First-principles data

monoclinic Cr<sub>3</sub>Al<sub>2</sub>Ge<sub>4</sub> in #5, (201) facet by DFT-r2SCAN → surface energy 1.0 J/m²
orthorhombic ZnSnP<sub>2</sub> in #33, (210) facet by DFT-r2SCAN (remark: may be polar) → surface energy 0.8 J/m²
orthorhombic Ta<sub>3</sub>C in #71, (010) facet by r²SCAN+rVV10 → surface energy 2.9 J/m²
Ga2AlAs3 in C2, (100) surface by DFT-r2SCAN → surface energy 0.8 J/m²
monoclinic Ba<sub>3</sub>Ca<sub>2</sub>Ge<sub>2</sub>N<sub>6</sub> in #12, (001) facet by DFT-r2SCAN → surface energy 0.9 J/m²
cubic Y<sub>3</sub>Sb<sub>5</sub>O<sub>12</sub> in #217, (100) facet by DFT-r2SCAN → surface energy 1.0 J/m²
triclinic TiSnF<sub>6</sub> in #1, (10-1) facet by DFT-r2SCAN → surface energy 0.2 J/m²
orthorhombic ZnAl<sub>3</sub>As<sub>3</sub>S in #31, (010) facet by DFT-r2SCAN → surface energy 0.6 J/m²
Mg2InGa4 in Imm2, (101) surface by DFT-r2SCAN → surface energy 0.7 J/m²
monoclinic Na<sub>4</sub>Ba<sub>3</sub>Ge<sub>2</sub>N<sub>6</sub> in #12, (11-1) facet by DFT-r2SCAN → surface energy 0.7 J/m²
orthorhombic AgGeSbO<sub>5</sub> in #33, (100) facet by r²SCAN+rVV10 → surface energy 1.1 J/m²
tetragonal ScSbTe in #129, (111) facet by DFT-r2SCAN → surface energy 0.4 J/m²
tetragonal BePdSe<sub>2</sub> in #115, (110) facet by DFT-r2SCAN → surface energy 0.7 J/m²
CaSn4Te5 in I4/mmm, (114) surface by r²SCAN+rVV10 → surface energy 0.4 J/m²
hexagonal Ca<sub>2</sub>Cu<sub>9</sub>Au in #187, (10-10) facet by DFT-r2SCAN → surface energy 1.2 J/m²
monoclinic ordered Ge<sub>0.5</sub>Si<sub>0.5</sub> in #4, (100) facet by DFT-r2SCAN → surface energy 1.3 J/m²
cubic ScTiOs<sub>2</sub> in #225, (211) facet by DFT-PBEsol → surface energy 2.9 J/m²
cubic ordered In<sub>1.5</sub>Ga<sub>0.5</sub>O<sub>3</sub> in #206, (111) facet by DFT-r2SCAN → surface energy 1.0 J/m²
orthorhombic Sc<sub>3</sub>CuAl<sub>7</sub>Ge in #47, (001) facet by DFT-r2SCAN → surface energy 1.4 J/m²
cubic Sc<sub>3</sub>SnB in #221, (100) facet by DFT-PBEsol → surface energy 1.5 J/m²
OsIrAl2 in Fm-3m, (110) surface by DFT-r2SCAN → surface energy 2.6 J/m²
cubic CaInSe<sub>2</sub> in #227, (210) facet by r²SCAN+rVV10 → surface energy 0.4 J/m²
rhombohedral NaIrSe<sub>2</sub> in #166, (10-14) facet by r²SCAN+rVV10 → surface energy 0.8 J/m²
La3Y9Sc7Al12SbO48 in R3, (11-20) surface by DFT-r2SCAN → surface energy 1.5 J/m²